{"formula": "dissociation of adsorbed Al(C₂H₅)₃Cl into Al(C₂H₅)₃* and Cl* on Al-terminated NiAl(100)", "xc": "rev-vdW-DF2", "transition-state Al–Cl bond length for the bond being broken [Å]": 3.10, "imaginary frequency of the transition state (magnitude, rigid slab) [cm-1]": 56, "Q_ads^TS (Bader, net) [e]": -1.06, "ZPE correction to the forward barrier [eV]": -0.06}
{"formula": "elementary step AlH₂Cl* → AlH₂* + Cl* on the Al/Cu-terminated θ-CuAl₂(101) surface", "xc": "rev-vdW-DF2", "transition-state Al–Cl bond length for the bond being broken [Å]": 3.17, "imaginary frequency of the transition state (magnitude, rigid slab) [cm-1]": 73, "Q_ads^TS (Bader, net) [e]": -0.51, "ZPE correction to the forward barrier [eV]": -0.03}
{"formula": "the reaction Al(acac)Cl* → Al(acac)* + Cl* on Al/Cu-terminated η2-CuAl(001) (axes b < c < a)", "case": "acac: acetylacetonate", "xc": "rev-vdW-DF2", "transition-state Al–Cl bond length for the bond being broken [Å]": 3.36, "imaginary frequency of the transition state (magnitude, rigid slab) [cm-1]": 18, "Q_ads^TS (Bader, net) [e]": -2.00, "ZPE correction to the forward barrier [eV]": -0.03}